1. sinoite (disilicon dinitride oxide), Mn(Si), charge +1, spin 1, about C1 symmetry, nucleus: Mn with 1 O at 1.68 Å and 3 N at 1.75 to 1.76 Å, part of the defect and with the most spin: HSE06 (remark: transition-metal guests' couplings missed their lab check; the orbital term is left out, and may be large) principal ⁵⁵Mn hyperfine value (smallest in size) -40.1 MHz, principal ⁵⁵Mn hyperfine value (middle in size) -78.6 MHz, principal ⁵⁵Mn hyperfine value (largest in size) -141 MHz, core-polarization part of the isotropic ⁵⁵Mn hyperfine coupling -235 MHz